formula & space group & case & theory & remark & result \\
\hline
MnFe2Ga3 & Cmmm & Zn substituting for Fe, 1 in 12 & r2SCAN & - & electronic density of states near the Fermi level (within about 0.4 eV) 0.368 states/eV per atom; spin polarization near the Fermi level 2.44 %; net magnetic moment of the simulation cell (spin only) 2.756 μ_B; largest local spin magnetic moment μ$_{spin}$ 3.372 μ_B \\
Al2 Pt1 Sr1 (11$\bar{2}$0) & R$\bar{3}$m & 8.6 Å thick layer & MGGAC & - & work function 3.7 eV \\
Co2 Ga2 V3 & R$\bar{3}$m & Ta$_{\mathrm{V}}$ center (next to 4 Co, 6 Ga and 4 V), on 1 of 12 sublattice sites & PBEsol & - & electronic density of states near the Fermi level (within about 0.4 eV) 1.010 states/eV per atom; spin polarization near the Fermi level 13.04 %; net magnetic moment of the simulation cell (spin only) 7.882 μ_B; largest local spin magnetic moment μ$_{spin}$ 0.671 μ_B \\
Ag3AsS4 & Pmn21 & Se substituting for S (site 1 of 3), 1 in 16 & HSE06 & - & substitutional energy 0.1 eV \\
wurtzite AlN & P63mc & Ag substituting for Al, 1 in 36 & HLE16 & - & net magnetic moment of the simulation cell (spin only) 1.996 μ_B; largest local spin magnetic moment μ$_{spin}$ 0.380 μ_B \\
Pb4 S4 Se1 Sn1 (010) & Imm2 & 8.9 Å thick layer & PBEsol & - & valence band maximum below the vacuum level 4.3 eV \\
Au1 Ge1 La2 & P4/mmm & La$_{\mathrm{Au}}^{0}$ center, supercell of 32 atoms & BLYP & - & electronic density of states near the Fermi level (within about 0.4 eV) 0.951 states/eV per atom \\
O6 Ra1 Sb2 & C2/m & - & OFR2 & - & calculated band gap 3.0 eV \\
LaRu & P63/mmc & - & HISS & - & calculated band gap 0.0 eV \\
Nb5Ru & P4/mmm & (110) surface, 6.8 Å film & PBEsol & - & work function 4.5 eV \\
Ca$_{2}$NH (calcium nitride hydride) & Fd$\bar{3}$m & H$_{\mathrm{i}}^{0}$ center, supercell of 32 atoms & r2SCAN & doubtful & net magnetic moment of the simulation cell (spin only) 1 μ_B \\
Cr2 Mn1 O8 W1 (100) & Cmmm & 9.5 Å thick layer & PBEsol & not the ground state & electronic density of states near the Fermi level (within about 0.2 eV) 0.496 states/eV per atom; spin polarization near the Fermi level 67.22 %; largest local spin magnetic moment μ$_{spin}$ 3.541 μ_B \\
Al2 In1 Zn2 (100) & I4/mmm & 4.0 Å thick layer & r2SCAN+SOC & doubtful & work function 4.1 eV \\
Mo2 Te8 V1 W1 & Pmm2 & neutral vanadium antisite on the Te site (site 2 of 4), supercell of 24 atoms & r2SCAN & - & electronic density of states near the Fermi level (within about 0.4 eV) 0.318 states/eV per atom; spin polarization near the Fermi level -11.09 %; net magnetic moment of the simulation cell (spin only) 2.546 μ_B; largest local spin magnetic moment μ$_{spin}$ 1.742 μ_B \\
Bi3 Sb1 Se3 Te3 & Cm & Pb$_{\mathrm{Bi}}$ center (site 2 of 3), on 1 of 9 sublattice sites & LDA & doubtful: it includes the strain energy of another functional's geometry & substitutional energy 0.2 eV \\
PuIn & P4/mmm & - & HSE06 & - & calculated band gap 0.0 eV \\